Calculated properties

- Rb₂(O₂)F₆ in P1: r²SCAN mean Bader effective charge Q_B of Rb 0.93 e, mean Bader effective charge Q_B of O 0.27 e, mean Bader effective charge Q_B of F -0.40 e
- Cs3TlAs2 in Ibam: r2SCAN+rVV10 E_f -0.49 eV per atom
- Sr₂Pt₃Zn₆ in P-62m: r²SCAN average QTAIM atomic volume of Sr 18.0 Å^3, average QTAIM atomic volume of Pt 27.6 Å^3, average QTAIM atomic volume of Zn 16.2 Å^3
- FeCo₂Pt₅ in Pbam: r²SCAN site-projected magnetic moment of Fe 3.39 Bohr magnetons, site-projected magnetic moment of Co 2.20 Bohr magnetons
- Sc₃O₂Se₂ in C2/m: r²SCAN unscreened free-electron (Drude) plasma energy 2.33 eV, lowest bare plasma energy over all polarisations 1.45 eV, lowest bulk plasmon energy 1.57 eV, above-plasmon transparency window width 0.26 eV, solar absorptance of an opaque sample 75 %, visible transmittance T_vis at a film thickness of 10 nm 88 %
- CaNi₂GeAs in I4mm: r²SCAN imaginary part of the interband dielectric function at 0.5 eV 51, imaginary part of the interband dielectric function at 0.75 eV 24, imaginary part of the interband dielectric function at 1 eV 15, imaginary part of the interband dielectric function at 1.25 eV 13, imaginary part of the interband dielectric function at 1.5 eV 10, imaginary part of the interband dielectric function at 2 eV 11
- Y₄FeBi in C2/c: r²SCAN logarithmic volume derivative of the magnetic moment 0.35, bulk modulus 43.9 GPa
- Lu2Ge2O7 in P-1: r²SCAN number of 4p electrons per germanium atom in filled states 1.0, occupied Ge 4p band center relative to the valence band maximum -3.89 eV, number of 2p electrons per oxygen atom in filled states 5.0, occupied O 2p band center relative to the valence band maximum -2.23 eV